Computed values

| Crystal | Case | Functional | Remark | Energy per metal atom referenced to the bulk phase of the metal [eV] | Binding energy per atom relative to free atoms (positive = bound) [eV] |
|---|---|---|---|---|---|
| Pt 3-mer on Si(111) with a complete CH3 termination of one CH3 on every top Si atom | lowest form found, unreacted with the surface | r2SCAN+rVV10 | this method missed its lab check; may include a change of the surface itself; rests on an intact structure that is metastable against reacting with the surface | 2.79 | 3.32 |